{"compound": "Ga_Cd-doped wurtzite CdSe (P63mc, 2.78% of Cd sites, 4.9×10²⁰ cm⁻³)", "system": "ordered doping with neutral centers, lattice parameters constrained to undoped r2SCAN+rVV10 values, excluding spin-orbit coupling", "method": "r²SCAN", "remark": "not checked against measurements", "Fermi level above the conduction band edge (undoped host with as many electrons in rigid bands) [eV]": 1.096, "density of states at the Fermi level (undoped host with as many electrons in rigid bands) [per eV per cm³]": 1.1e+21}
{"compound": "Cl-substituted cubic SrTiO3 (Pm-3m) ([Cl] = 2.1×10²¹ cm⁻³, 4.17% of O sites)", "system": "neutral dopants on a regular lattice, r2SCAN cell of the dopant-free crystal, SOC off", "method": "r²SCAN", "remark": "not checked against measurements; forms that distort the whole host were lower", "Fermi level above the conduction band edge (undoped host with as many electrons in jellium) [eV]": 0.227}
{"compound": "Zn2SnO4 (P4122) with Sb on 6.25% of the Sn sites (7.7×10²⁰ cm⁻³)", "system": "periodic array of neutral dopants, at the undoped r2SCAN lattice, no spin-orbit coupling", "method": "TASK on r2SCAN geometries", "remark": "not checked against measurements", "Fermi level above the conduction band edge (undoped host with as many electrons in jellium) [eV]": 0.893}
{"compound": "Br_Se-doped wurtzite CdSe (P63mc, 1.39% of Se sites, 2.4×10²⁰ cm⁻³)", "system": "ordered doping with neutral centers, lattice parameters constrained to undoped r2SCAN+rVV10 values, excluding spin-orbit coupling", "method": "TASK on r2SCAN geometries", "remark": "not checked against measurements", "Fermi level above the conduction band edge (undoped host with as many electrons in rigid bands) [eV]": 0.683, "density of states at the Fermi level (undoped host with as many electrons in rigid bands) [per eV per cm³]": 7.1e+20}
{"compound": "heavily doped InGaZnO4 (R3m) in which 1.4×10²¹ arsenic atoms per cm³ replace 11.1% of the zinc atoms", "system": "crystal whose Ga and Zn sit in distinct layers, charge-neutral dopants in a periodic supercell, lattice of the undoped host from r2SCAN, local symmetry 1, spin-orbit omitted", "method": "r²SCAN", "remark": "not checked against measurements; another form is close in energy, and other methods may prefer it", "Fermi level above the conduction band edge (undoped host with as many electrons in rigid bands) [eV]": 1.338, "density of states at the Fermi level (undoped host with as many electrons in rigid bands) [per eV per cm³]": 2.1e+21}
{"compound": "In-site-doped InGaZnO4 (R3m, Hf/(Hf + In) = 4 at.%, N_Hf = 4.9×10²⁰ cm⁻³)", "system": "Ga/Zn layer-ordered crystal, charge-neutral dopants repeated periodically, cell at the pristine-host r2SCAN lattice, dopant site 3m, spin-orbit omitted", "method": "r²SCAN", "remark": "not checked against measurements; another form is close in energy, and other methods may prefer it", "Fermi level above the conduction band edge (undoped host with as many electrons in rigid bands) [eV]": 0.788, "density of states at the Fermi level (undoped host with as many electrons in rigid bands) [per eV per cm³]": 1.1e+21}
{"compound": "Zn2SnO4 (P4122) with Sb on 6.25% of the Zn sites (1.5×10²¹ cm⁻³)", "system": "periodic array of neutral dopants, site beside 4 O, at the undoped r2SCAN lattice, site symmetry 2, no spin-orbit coupling", "method": "LAK on r2SCAN geometries", "remark": "not checked against measurements", "Fermi level above the conduction band edge (undoped host with as many electrons in rigid bands) [eV]": 1.361, "density of states at the Fermi level (undoped host with as many electrons in rigid bands) [per eV per cm³]": 2.2e+21}
{"compound": "Al-site-doped AlP (F-43m) with 7.6×10²⁰ Si atoms per cm³ (3.12% of that sublattice)", "system": "neutral dopants on a regular lattice, r2SCAN cell of the dopant-free crystal, SOC off", "method": "r²SCAN", "remark": "not checked against measurements", "Fermi level above the conduction band edge (undoped host with as many electrons in rigid bands) [eV]": 0.352, "density of states at the Fermi level (undoped host with as many electrons in rigid bands) [per eV per cm³]": 3.8e+21}
{"compound": "MgZnO2 (Pmc2₁) with 3.12% F substitution for O (1.3×10²¹ cm⁻³)", "system": "ordered alloy, periodic array of neutral dopants, site beside 2 Mg and 2 Zn, at the undoped r2SCAN lattice, site symmetry m, no spin-orbit coupling", "method": "LAK on r2SCAN geometries", "remark": "not checked against measurements; another form is close in energy, and other methods may prefer it", "Fermi level above the conduction band edge (undoped host with as many electrons in jellium) [eV]": 1.086}
{"compound": "As-site-doped AlAs (F-43m) with 3.4×10²⁰ Se atoms per cm³ (1.56% of that sublattice)", "system": "neutral dopants on a regular lattice, r2SCAN cell of the dopant-free crystal, SOC off", "method": "r²SCAN", "remark": "not checked against measurements", "Fermi level above the conduction band edge [eV]": 0.213}
{"compound": "InGaZnO4 (R3m) with Re on 11.1% of the Zn sites (1.4×10²¹ cm⁻³)", "system": "crystal with Ga and Zn in separate layers, periodic array of neutral dopants, at the undoped r2SCAN lattice, site symmetry 1, no spin-orbit coupling", "method": "HSE06 on r2SCAN geometries", "remark": "not checked against measurements; another form is close in energy, and other methods may prefer it", "Fermi level above the conduction band edge (undoped host with as many electrons in jellium) [eV]": 1.374}
{"compound": "Zn-site-doped InGaZnO4 (R3m, Sc/(Sc + Zn) = 6.25 at.%, N_Sc = 7.7×10²⁰ cm⁻³)", "system": "crystalline, Ga and Zn in distinct layers, ordered neutral dopants, lattice constants fixed at pristine r2SCAN values, SOC neglected", "method": "LAK on r2SCAN geometries", "remark": "not checked against measurements", "Fermi level above the conduction band edge (undoped host with as many electrons in jellium) [eV]": 0.973}
{"compound": "InGaZnO4 (R3m) with Ti on 25% of the Zn sites (3.1×10²¹ cm⁻³)", "system": "crystal with Ga and Zn in separate layers, periodic array of neutral dopants, at the undoped r2SCAN lattice, site symmetry m, no spin-orbit coupling", "method": "HSE06 on r2SCAN geometries", "remark": "not checked against measurements; another form is close in energy, and other methods may prefer it", "Fermi level above the conduction band edge [eV]": 2.041}
{"compound": "cubic SrTiO3 (Pm-3m) with Nb on 12.5% of the Ti sites (2.1×10²¹ cm⁻³)", "system": "periodic array of neutral dopants, at the undoped r2SCAN lattice, no spin-orbit coupling", "method": "HSE06 on r2SCAN geometries", "remark": "not checked against measurements; forms that distort the whole host were lower", "Fermi level above the conduction band edge (undoped host with as many electrons in jellium) [eV]": 0.262}
{"compound": "Zn2SnO4 (P4122) with 25% of the Sn sites occupied by Ta (3.1×10²¹ cm⁻³)", "system": "neutral dopants on a regular lattice, r2SCAN cell of the dopant-free crystal, SOC off", "method": "LAK on r2SCAN geometries", "remark": "not checked against measurements", "Fermi level above the conduction band edge (undoped host with as many electrons in rigid bands) [eV]": 1.902, "density of states at the Fermi level (undoped host with as many electrons in rigid bands) [per eV per cm³]": 3.5e+21}
{"compound": "α-Ga2O3 (R-3c) doped with Si on 1.56% of the Ga sites (6.5×10²⁰ cm⁻³)", "system": "neutral dopants on a regular lattice, r2SCAN cell of the dopant-free crystal, SOC off", "method": "TASK on r2SCAN geometries", "remark": "not checked against measurements", "Fermi level above the conduction band edge (undoped host with as many electrons in jellium) [eV]": 0.825}
{"compound": "wurtzite CdS (P63mc) with I on 2.78% of the S sites (5.5×10²⁰ cm⁻³)", "system": "periodic array of neutral dopants, at the undoped r2SCAN+rVV10 lattice, no spin-orbit coupling", "method": "TASK on r2SCAN geometries", "remark": "not checked against measurements", "Fermi level above the conduction band edge (undoped host with as many electrons in rigid bands) [eV]": 0.822, "density of states at the Fermi level (undoped host with as many electrons in rigid bands) [per eV per cm³]": 1.3e+21}
{"compound": "Zn2SnO4 (P4122) with Ce on 3.12% of the Zn sites (7.7×10²⁰ cm⁻³)", "system": "periodic array of neutral dopants, site beside 4 O, at the undoped r2SCAN lattice, no spin-orbit coupling", "method": "TASK on r2SCAN geometries", "remark": "not checked against measurements; the relaxation didn't fully converge; the Fermi level is uncertain", "Fermi level above the conduction band edge [eV]": 0.864}